Calculations on a vacant P site (Vac(P)) in ZB InP (net spin 0 μB at charge +1 and 1 μB at charge 0) with HISS (remark: one charge is never the lowest (negative U); such values missed their lab check) yield a vertical defect-to-conduction-band transition energy, initial charge 0 of 0.65 eV and a photon energy of vertical emission on hole capture at charge 0, if radiative of 1.08 eV.
Calculations on (In, Ta) co-doped monoclinic ZrO2 (P21/c) with 6.25% In and 6.25% Ta on the cation sites (stress-free, one quasi-random Zr28In2Ta2O64 cell) with r2SCAN+rVV10 yield an effective coordination number of In of 6.5, a mean bond length of indium atoms of 2.192 Å, an effective coordination number of Zr of 6.7, a mean bond length of zirconium atoms of 2.141 Å, an effective coordination number of Ta of 6.6 and a mean bond length of tantalum atoms of 2.046 Å.
Calculations on a single N adatom on bare θ-TaN(0001), ending in Ta with rev-vdW-DF2 (remark: not checked against measurements) yield a ΔE_ads from the free atom (negative = exothermic) of -7.919 eV.
Calculations on a Si monovacancy near the interface between HfO2 and Si(001) (3.1 Å into the Si from interface 1, the upper (001) face of Si against HfO2, at a site bonded to 4 Si) with DFT-HSE06 (remark: one site in one model; one charge is only metastable; includes a wider rearrangement of the stack; this method missed its lab check; includes rebonding) yield a charge transition level above the Si VBM for 0 → -1, at the fixed geometry of the initial charge state of 1.72 eV, a lattice relaxation energy following the vertical 0 → -1 transition of 0.49 eV, a charge transition level above the Si VBM for -1 → 0, at the fixed geometry of the initial charge state of 0.32 eV, a lattice relaxation energy following the vertical -1 → 0 transition of 0.91 eV and a mass-weighted displacement ΔQ between charge states 0 and -1 of 17.3 amu^½ Å.
Calculations on the O-site N dopant in amorphous InGaZnO (In/Ga/Zn = 2/3/1) (mean over sites) with HSE06 (relaxed in HSE06) (remark: a learned potential made the glass; not checked against measurements, and a related check on crystals missed; the sites that gave a value needn't be typical) yield an incorporation energy of ½N2 into the O vacancy (initial charge 0, final charge -1, Fermi energy at the CBM, negative if exothermic) of 0.06 eV and an incorporation energy of ½N2 into the O vacancy (initial charge +2, final charge -1, Fermi energy at the CBM, negative if exothermic) of -0.38 eV.
With r2SCAN on r2SCAN+rVV10 geometries, we obtain for the reaction Ta-N + H2O → Ta-OH + H-N of one molecule with one Ta-N bond in a-Ta3N5 (lowest found in a search over such bonds) (remark: the same calculation in r2SCAN+rVV10 missed its lab check on reaction energies; a learned potential made the glass; the search is unsure in glasses with a metal; the attacked bond doesn't fully break) an overall reaction energy from the free gas molecule and guest-free glass to the product (negative if downhill) of -1.29 eV.
With DFT-r2SCAN, we obtain for V_O–H complex near the a-Al2O3/a-InGaZnO4 interface (1.2 Å into the amorphous Al2O3 from interface 1) (remark: one site in one model; includes a wider rearrangement of the stack; a lower structure may be missing; the passivant doesn't stay bonded at the defect; not checked against measurements) a binding energy of H relative to interstitial H at 5.2 Å into the amorphous Al2O3, positive for bound, E_F at the a-InGaZnO4 VBM of 0.33 eV and a binding energy of H relative to interstitial H at 5.2 Å into the amorphous Al2O3, positive for bound, E_F at the a-InGaZnO4 CBM of 0.33 eV.
With r2SCAN+rVV10, we obtain for rocksalt Al0.83Sc0.17N with O on 12.5% of the anion sites and compensating vacancies on 4.17% of the cation sites (stress-free, one quasi-random Al38Sc8N42O6 cell) (remark: this method missed its lab check) an energy relative to the wurtzite phase of 184.3 meV per formula unit.
Calculations on Mg at the Σ11 (332)[1-10] symmetric tilt grain boundary in bcc Mo (substituting for Mo 0.7 Å from the boundary plane, one solute atom per 0.93 nm²) with DFT-r2SCAN (remark: this method missed its lab check) yield a segregation energy ΔE_seg from a bulk Mo substitutional site (negative if bound) of 0.02 eV.
Calculations on the gas-phase dissociation GeMe2(tBu)⁻ → GeMe(tBu) + CH3⁻ with ωB97M-V//ωB97X-D3(BJ) (remark: not checked against measurements) yield a reaction energy for dissociation at 0 K of 3.38 eV.
With RPBE//r2SCAN+rVV10, we obtain for the reaction Zn(acac)* + F* + Sn(acac)2(g) → Zn(acac)2* + SnF(acac)(g) at the added Zn atom (originally bonded to 5 F) on ZnF2(110) with an extra ZnF2 formula unit (1.65 nm² cell) (remark: not checked against measurements) an energy change on ligand uptake of 0.36 eV.
With r2SCAN+rVV10, we obtain for the reaction 1/2 H2(g) → H(surface) on clean NiAl(110) surface after uptake of 8.7 H atoms/nm² (0.92 nm² cell) (remark: this method missed its lab check) an integral reaction energy at this coverage, averaged from zero coverage of -0.37 eV and a coverage-averaged reaction energy, 4.3 nm⁻² → this coverage of -0.29 eV.
With rev-vdW-DF2, we obtain for CH3C(C)CH2* on Ir(111) (remark: this method missed its lab check) a ΔE_form (ref. CH4(g) and H2(g)) of 2.65 eV.
Calculations on gaseous ZrCpCl3 (name: trichloro(cyclopentadienyl)zirconium) with ωB97M-V//ωB97X-D3(BJ) yield a Zr 4d character of the excess-electron orbital in the relaxed anion of 64 %, a Cl 3p character of the excess-electron orbital in the relaxed anion of 14 %, a C 2p character of the excess-electron orbital in the relaxed anion of 13 %, a share of the attached electron's orbital in the relaxed anion not accounted for by the isolated atoms' occupied shells of 8 % and an RMS radius of the excess-electron orbital in the relaxed anion of 1.8 Å.
Calculations on interstitial Pd (Pd(i)) diffusion in β-Ga2O3 in C2/m (path: the lowest for long-range travel along one line, charge +2) with DFT-HSE06 (remark: a rival form or path lies close; not checked against measurements) yield a ΔP_min, lowest principal value of the transition-state elastic dipole tensor less the orientational average of the ground-state one (P > 0 for expansion) of -6.0 eV, a ΔP_2 (ΔP_1 ≤ ΔP_2 ≤ ΔP_3), principal values of the saddle-point elastic dipole minus the orientation-averaged ground-state dipole, positive = expansive of 1.8 eV and a largest principal value of the saddle-point elastic dipole tensor relative to the orientationally averaged ground-state dipole tensor (positive for lattice expansion) of 10.7 eV.
With DFT-r2SCAN, we obtain for the hcp Ru(0001) / 7.1 O atoms per nm² / fcc Rh(111) junction (listed from the bottom up, strained by up to 0.3%, close-packed rows parallel) (remark: an idealized interface) a mean Bader charge of the interlayer's O atoms of -0.84 e, a d_min(O-Ru) of 1.91 Å and a d_min(O-Rh) of 1.90 Å.
Calculations on an O atom (bonded to 3 In and 1 Zn; 3.26 Å from the defect) at an O vacancy (charge +2; the missing O was bonded to 3 In; nearest metals In at 2.2 Å, In at 2.4 Å, In at 2.6 Å, In at 3.2 Å and Zn at 3.3 Å) in a-In-Zn-O (cation ratio In:Zn = 2:1) with DFT-r2SCAN (remark: not checked against measurements; a learned potential made the glass; without the cell's charged background, about 0.2 eV higher per unit of positive charge; with the core hole its sign may differ) yield a ΔE_B(O 1s, initial state) with respect to the pristine-film O average of 0.90 eV and an O 1s binding energy shift in the initial-state approximation, relative to the same atom without the defect of 0.18 eV.
Calculations on the reaction Mg(THF)* + 2 Cl* → Mg vacancy + MgCl2(THF)(g) at a top Mg atom (originally bonded to 5 Cl) on MgCl2(10-14) surface (1.56 nm² cell) with ωB97M-V//r2SCAN+rVV10 (remark: not checked against measurements) yield an energy to desorb the etch product of 3.28 eV.
Calculations on a Zn atom (bonded to 4 O; 3.58 Å from the defect) at an O vacancy (charge +2; the missing O was bonded to 2 In, 1 Ga and 1 Zn; nearest metals Ga at 2.2 Å, Zn at 2.4 Å, In at 2.4 Å, In at 3.0 Å and Zn at 3.4 Å) in amorphous InGaZnO4 with DFT-r2SCAN (remark: not checked against measurements; a learned potential made the glass; without the cell's charged background, about 0.2 eV higher per unit of positive charge; with the core hole its sign may differ) yield a ΔE_B(Zn 1s, initial state) with respect to the pristine-film Zn average of 0.17 eV and a Zn 1s binding energy shift in the initial-state approximation, relative to the same atom without the defect of 0.02 eV.
With TASK, we obtain for V_O defect in the interface region of a-HfO2 on a-In3GaZn2O8 (2.0 Å into the amorphous HfO2 from interface 1, at a site bonded to 2 Hf + 1 Zn) (remark: one site in one model; the carrier is trapped on other atoms nearby; not converged with the cell's size; a lower structure may be missing; the same calculation in HSE06 missed its lab check) a U_eff (q = +1) of -0.64 eV.
Calculations on the surface reaction SiH2I2_ads → SiH2I_ads + I_ads on C54-type TiSi2(131) terminated by both Si and Ti atoms (axis convention a < b < c) with harmonic transition-state theory on r2SCAN+rVV10//rev-vdW-DF2 (remark: the same calculation in rev-vdW-DF2 missed its lab check on barriers; an adsorbate has partly split; it probably has a faster way to split) yield a 200 °C forward rate constant, log10(k/s⁻¹) of 12.1, a 300 °C forward rate constant, log10(k/s⁻¹) of 12.1 and a 400 °C forward rate constant, log10(k/s⁻¹) of 12.2.
Calculations on an O atom (bonded to 1 In and 2 Zn; 3.11 Å from the defect) at an O vacancy holding one H (charge +1; as H on metal; the missing O was bonded to 1 In and 3 Zn; nearest metals Zn at 1.8 Å, In at 2.1 Å, Zn at 2.3 Å, Zn at 2.5 Å and Zn at 3.6 Å) in amorphous 1:1:2 indium-gallium-zinc oxide with LAK on r2SCAN geometries (remark: such values missed their lab check; a learned potential made the glass) yield a C_Q(¹⁷O) of 4.44 MHz.
With ωB97M-V/SMD//B3LYP-D4, we obtain for Si–O bond cleavage in Si(OH)3-OB(OH)3⁻ (borosilicate glass cluster model) by HF in aqueous solution (3 further explicit waters, etchant at 1 mol/L, an alternative to the lowest path found, associative path) (remark: this method missed its lab check) a Gibbs energy of activation at 25 °C taken as the largest increase from the reactants or any preceding minimum of 63.8 kJ mol⁻¹.
Calculations on an In atom (bonded to 6 O at 2.06 to 2.33 Å) (the higher in coupling of 2 such) in amorphous 4:1:1 indium-gallium-zinc oxide (defect-free, quenched sample 4) with DFT-r2SCAN (remark: such values missed their lab check, which had only other elements; a learned potential made the glass) yield a QCC C_Q for In-115 of 108 MHz and an asymmetry η_Q of the quadrupole coupling tensor of 0.31.